{"compound": "zinc monoselenide (ZnSe)", "space_group": "#194", "method": "r2SCAN+rVV10", "remark": "doubtful: it includes the strain energy of another functional's geometry", "total energy per atom referenced to the zinc-blende (B3) structure [meV per atom]": 303.8}